DFT results

Within r2SCAN+rVV10, C16H14CaO8 (C2/c) is found to have a bulk modulus B0 of 16 GPa. Na2Ca2Ta3O10 (I4/mmm) was studied in r2SCAN, where its average volume of sodium atoms by Bader partitioning equals 9.5 Å3, its average volume of calcium atoms by Bader partitioning equals 12.5 Å3, its average volume of tantalum atoms by Bader partitioning equals 9.2 Å3 and its average volume of oxygen atoms by Bader partitioning equals 15.0 Å3. Within r2SCAN, TaPt14Cu (P4/mmm) is found to have a Cu NQCC (absolute value) of 5.40 MHz and a highest NQR transition frequency for Cu of 2.70 MHz. KLaPuBr6 (P-31c, trigonal) was studied in r2SCAN+U, where its ΔHf equals -2.08 eV per atom. Within r2SCAN, La2Pd2Ge (Immm, orthorhombic) is found to have a 450 nm reflectance of 46 %, a 550 nm reflectance of 50 %, a 633 nm reflectance of 50 % and a 650 nm reflectance of 50 %. Within r2SCAN, ZnSO4 (F-43m, cubic) is found to have a Pugh's ratio B/G of 8.22, a longitudinal speed of sound of 6.35 km s⁻¹, a S-wave velocity VS of 2.05 km s⁻¹, an average speed of sound of 2.34 km s⁻¹, a Debye temperature θD of 258 K and a minimum lattice thermal conductivity of 0.80 W m⁻¹ K⁻¹. Within r2SCAN, ZrMoZn4 (F-43m, cubic) is found to have an imaginary dielectric function ε2 (interband only) at 3 eV of 23 and an imaginary dielectric function ε2 (interband only) at 5 eV of 7.2. Within r2SCAN, Y8FeIn3 (P63mc) is found to have a saturation magnetization of 0.026 T and a spin polarization ratio at the Fermi level of -5 %. Within r2SCAN+SOC, C28H8F10S4 (P-1, triclinic) is found to have a r2SCAN-calculated gap including spin-orbit effects of 1.40 eV. pyrite-type RhSe2 was studied in r2SCAN, where its plasma frequency equals 4.01 eV, its root-mean-square Fermi velocity equals 4.02 ×10⁵ m/s and its ρ0 × λ equals 12.9 ×10⁻¹⁶ Ω m². RbNa2MnH6 (P21/c, monoclinic) was studied in r2SCAN shifted to the HSE06 gap, where its RI (long-wavelength limit) equals 1.76, its high-frequency dielectric constant equals 3.10, its RI at 589 nm equals 1.82, its static electronic birefringence equals 0.025, its Δn at 589 nm equals 0.037 and its direct-transition absorption onset at α = 1 × 10⁴ cm⁻¹ equals 2.77 eV. La2CuPtO6 (P21/c, monoclinic) was studied in r2SCAN, where its saturation magnetization equals 0.092 T. Ta6Ni16Ge7 (Fm-3m, cubic) was studied in r2SCAN, where its DOS at the Fermi level (SOC included) equals 0.63 per eV per atom. Within r2SCAN shifted to the HSE06 gap, Ca5MnP4 (Cm, monoclinic) is found to have a refractive index n for 589 nm light polarised at 15° to the c axis of 3.11, a n(589 nm) at 13° from the a axis of 3.16 and a refractive index at 589 nm for light polarized along b of 3.24. Li2RhPtCd2In2 (P-4m2, tetragonal) was studied in r2SCAN, where its plasma frequency equals 6.77 eV, its root-mean-square Fermi velocity equals 9.43 ×10⁵ m/s, its ρ0 × λ equals 10.5 ×10⁻¹⁶ Ω m², its min. plasma freq. equals 6.55 eV, its maximum plasma frequency equals 6.88 eV and its resistivity scaling figure of merit ρλ for the best axis equals 10.1 ×10⁻¹⁶ Ω m². Within r2SCAN, CaLaPH2 (Cmcm, orthorhombic) is found to have a ΔHf of -1.08 eV per atom. Within r2SCAN+U, TlNiTcF6 (Imma, orthorhombic) is found to have a theoretical min. direct gap of 1.03 eV and a theoretical band gap including spin-orbit coupling of 0.87 eV. K2TaO3F (I4mm, tetragonal) was studied in HSE06, where its theoretical min. direct gap equals 4.72 eV, its theoretical band gap including spin-orbit coupling equals 3.84 eV and its theoretical spin-orbit-corrected direct band-gap energy equals 4.62 eV. Ta2Ni9Al (P4/mmm, tetragonal) was studied in r2SCAN, where its DOS at the Fermi level (SOC included) equals 0.54 per eV per atom and its cohesive energy with SOC equals 5.33 eV per atom. Within r2SCAN, Ba3CaTe2O9 (P-3m1, trigonal) is found to have a 5p-projected electron count per Ba site in the occupied bands of 5.9, a centroid of the occupied Ba 5p PDOS (EF = 0) of -13.45 eV, a 5s-projected electron count per Te site in the occupied bands of 1.1, a centroid of the occupied Te 5s PDOS (EF = 0) of -9.86 eV, a 5p-projected electron count per Te site in the occupied bands of 1.5 and a centroid of the occupied Te 5p PDOS (EF = 0) of -7.10 eV. LaScRh2Ga2 (P-3m1, trigonal) was studied in r2SCAN, where its rigidity modulus equals 37.1 GPa, its Young's modulus equals 99.1 GPa, its Poisson's ratio σ equals 0.33, its ρ equals 7.43 g/cm³, its K equals 97.4 GPa and its universal elastic anisotropy (AU) equals 1.3. Experiment gives Np2O5 (monoclinic, P21/c) a density of 8.18 g/cm³. Np2O5 (C2/c, monoclinic) was studied in r2SCAN, where its rigidity modulus equals 48.4 GPa, its Young's modulus equals 126 GPa, its Poisson's ratio σ equals 0.31, its ρ equals 8.13 g/cm³, its K equals 109 GPa and its universal elastic anisotropy (AU) equals 4.6. Within r2SCAN, LiTi3Nb(PO4)6 (R3, rhombohedral) is found to have a 2p-projected electron count per O site in the occupied bands of 5.0 and a centroid of the occupied O 2p PDOS (E_VBM = 0) of -2.92 eV. Within r2SCAN+rVV10, Cs2SiTe4 (C2/m, monoclinic) is found to have a conduction-band effective mass of 0.89 m0.